- GaAlBAs$_{3}$ [#44], v$_{\mathrm{Ga}}^{0}$, 54-atom cell, from the pure elements: PBEsol+D3(BJ) (remark: doubtful: it includes the strain energy of another functional's geometry) formation energy E$_{f}$ 2.35 eV
- Pt$_{5}$S$_{4}$Se$_{3}$Te$_{3}$ [#1], S$_{\mathrm{Se}}^{0}$ (site 3 of 3), 30-atom cell, from the pure elements: rVV10 formation energy E$_{f}$ -0.13 eV
- Na$_{3}$LuCl$_{6}$ [#146], v$_{\mathrm{Cl}}^{0}$ (site 1 of 2), 30-atom cell, from the pure elements: r2SCAN+D4 formation energy E$_{f}$ 5.03 eV
- Cd$_{7}$HgS$_{7}$Se [#160], Se$_{\mathrm{S}}^{0}$ (site 6 of 7), 48-atom cell, from the pure elements: PET-MAD-S 1.6 (machine-learned potential) formation energy E$_{f}$ 0.15 eV
- La2MnZnN [P4/mmm], neutral Zn-on-La antisite, 30-atom cell, from the pure elements: SOGGA11 (remark: doubtful: it includes the strain energy of another functional's geometry) formation energy E$_{f}$ 2.29 eV
- BaGa$_{2}$Se$_{2}$Te$_{2}$ [#66], v$_{\mathrm{Ba}}^{0}$, 42-atom cell, from the pure elements: DFT-HSE06 (remark: doubtful: it includes the strain energy of another functional's geometry) formation energy E$_{f}$ 7.13 eV
- Sc$_{3}$Rh$_{4}$Ga [#166], Ga$_{\mathrm{Sc}}^{0}$ (14-fold site), 32-atom cell, from the pure elements: DFT-r2SCAN formation energy E$_{f}$ 0.69 eV
- Ti$_{4}$AlGeC$_{2}$ [#187], Al$_{\mathrm{Ti}}^{0}$ (site 1 of 2), 32-atom cell, from the pure elements: r2SCAN+rVV10 (remark: doubtful: it includes the strain energy of another functional's geometry) formation energy E$_{f}$ 1.85 eV
- Mg$_{2}$Cd$_{2}$Se$_{3}$Te [#160], Cu$_{\mathrm{i}}^{0}$, 32-atom cell, from the pure elements: DFT-r2SCAN formation energy E$_{f}$ 2.08 eV
- Sn$_{3}$Ge$_{13}$ [#8], v$_{\mathrm{Sn}}^{0}$ (site 1 of 3), 48-atom cell, Sn-rich: DFT (LDA) (remark: doubtful: it includes the strain energy of another functional's geometry) formation energy E$_{f}$ 0.74 eV
- In$_{2}$GaAl$_{3}$P$_{6}$ [#6], In$_{\mathrm{i}}^{0}$, 24-atom cell, from the pure elements: DFT-HSE06 (remark: doubtful: it includes the strain energy of another functional's geometry) formation energy E$_{f}$ 4.39 eV
- NiGe$_{2}$ [#225], Ge$_{\mathrm{Ni}}^{0}$, 24-atom cell, Ni-rich: DFT (LDA) (remark: doubtful: it includes the strain energy of another functional's geometry) formation energy E$_{f}$ 1.96 eV
- ScTi$_{2}$Al$_{4}$ [#139], Sc$_{\mathrm{i}}^{0}$, 28-atom cell, from the pure elements: DFT-HSE06 (remark: doubtful: it includes the strain energy of another functional's geometry) formation energy E$_{f}$ 2.45 eV
- Ca4RhPd3 [P4/mmm], neutral Rh-on-Pd antisite (site 1 of 3), 32-atom cell, from the pure elements: DFT-PBEsol formation energy E$_{f}$ 0.88 eV
- Na$_{3}$BrI$_{2}$ [#71], I$_{\mathrm{Br}}^{0}$, 30-atom cell, from the pure elements: DFT (LDA) (remark: doubtful: it includes the strain energy of another functional's geometry) formation energy E$_{f}$ 0.43 eV
- La$_{4}$YLuO$_{9}$ [#8], v$_{\mathrm{O}}^{0}$ (next to 2 La and 2 Lu), 30-atom cell, from the pure elements: DFT-HSE06 formation energy E$_{f}$ 6.56 eV
- TiSi$_{2}$NbC$_{4}$ [#156], v$_{\mathrm{Nb}}^{0}$, 32-atom cell, from the pure elements: SOGGA (remark: doubtful: it includes the strain energy of another functional's geometry) formation energy E$_{f}$ 4.45 eV
- In7GaSe6S2 [P3m1], neutral S vacancy (site 2 of 2), 48-atom cell, from the pure elements: PET-OMat-S+D3(BJ) (machine-learned potential) formation energy E$_{f}$ 2.61 eV
- Ga$_{3}$Al$_{5}$P$_{8}$ [#160], v$_{\mathrm{Ga}}^{0}$ (site 1 of 3), 48-atom cell, from the pure elements: DFT-HSE06 (remark: doubtful: it includes the strain energy of another functional's geometry) formation energy E$_{f}$ 5.66 eV
- TiAl$_{2}$ [#141], v$_{\mathrm{Ti}}^{0}$, 24-atom cell, Ti-rich: WC (remark: doubtful: it includes the strain energy of another functional's geometry) formation energy E$_{f}$ 2.14 eV
- In$_{3}$NP$_{2}$ [#8], v$_{\mathrm{In}}^{0}$ (site 4 of 6), 36-atom cell, from the pure elements: DFT-PBEsol formation energy E$_{f}$ 2.23 eV
- V$_{10}$Ge$_{7}$ [#162], Ge$_{\mathrm{i}}^{0}$, 34-atom cell, V-rich: DFT-PBEsol formation energy E$_{f}$ 1.72 eV
- Ti$_{2}$ZnSn [#123], v$_{\mathrm{Sn}}^{0}$, 32-atom cell, from the pure elements: PET-MAD-S 1.6 (machine-learned potential) formation energy E$_{f}$ 3.00 eV
- MgSc2SnN4 [Pmm2], neutral N vacancy (next to 2 Mg, 2 Sc and 1 Sn), 32-atom cell, from the pure elements: r2SCAN+D3(BJ)-ATM formation energy E$_{f}$ 2.43 eV